{"compound": "Ag/Cu(100) (single adatom, 3% biaxial tensile strain)", "method": "r²SCAN+rVV10", "shortest distance to an Cu atom at the transition state of the lowest-barrier hop [Å]": 2.46, "height above the topmost atom of the clean surface at the saddle point of the lowest-barrier hop [Å]": 1.99, "atoms-in-molecules (AIM) charge at the saddle point of the minimum-barrier hop [e]": -0.02, "magnitude of the adatom's Hirshfeld spin moment at the transition state of the lowest-barrier hop [μB]": 0.00}